{"compound": "C11b NbSi2", "space_group": "I4/mmm", "experimental value": "NbSi2 (P6222): band gap = 0 eV (a metal, no gap)", "method": "r2SCAN", "calculated VBM–CBM gap [eV]": 0.00}
{"compound": "ZnO", "system": "(10-10) film, about 11 Å thick, with Cd for the outermost Zn", "method": "PBE", "EA [eV]": 4.63}
{"compound": "iridium cobalt silicide (IrCo3Si4)", "space_group": "#146", "method": "PBEsol", "single-crystal elastic constant C33 [GPa]": 425.0, "single-crystal elastic constant C44 [GPa]": 105.8, "Poisson's ratio (Voigt–Reuss–Hill average)": 0.311}
{"compound": "In2GaN3", "space_group": "P3m1", "system": "Cd substituting for In (site 1 of 4), 25% Cd", "method": "PBE+D3", "remark": "doubtful: a missing or small moment may come from starting with too little spin, or none", "net spin magnetisation per cell [μB]": 0.000, "largest local magnetic moment (spin contribution) [μB]": 0.000}
{"compound": "TaNb2VO8", "space_group": "P-1", "method": "PBE", "ΔHf [eV per atom]": -2.58}
{"compound": "(100)-oriented Pt2GeSi surface", "space_group": "#51", "system": "thickness t = 5.0 Å", "method": "PBE", "electronic density of states near the Fermi level (within about 0.2 eV) [states/eV per atom]": 0.172}
{"compound": "hafnium tantalum telluride (HfTaTe4)", "space_group": "#10", "system": "2D sheet, 1 monolayer", "method": "LDA", "electronic density of states near the Fermi level (within about 0.2 eV) [states/eV per atom]": 0.553}
{"compound": "cubic perovskite KMgF3", "system": "Cu-on-Mg substitution (CuMg), 1 in every 7 substituted", "method": "PBE", "energy of substitution [eV]": 6.41}
{"compound": "lithium palladium hydride (Li2PdH4)", "space_group": "#139", "system": "(101) facet, thickness t = 14.7 Å", "method": "PBE", "ionization potential (IP) [eV]": 5.45}
{"compound": "(100)-oriented In2NAs surface", "space_group": "#31", "system": "thickness t = 5.8 Å", "method": "HSE06", "calculated VBM–CBM gap [eV]": 1.35}
{"compound": "yttrium scandium aluminum nitride (Y2ScAlN4)", "space_group": "#166", "system": "O-on-N substitution (ON) (next to 3 Al and 3 Y), 1 in every 16 substituted", "method": "MACE-MPA-0 (machine-learned potential)", "energy of substitution [eV]": -3.20}
{"compound": "strontium chloride (SrCl2)", "space_group": "#189", "experimental value": "SrCl2 (Fm-3m): formation enthalpy = -828.4 kJ/mol (298 K)", "method": "rSCAN", "remark": "doubtful: it includes the strain energy of another functional's geometry", "ΔHf [eV per atom]": -2.82}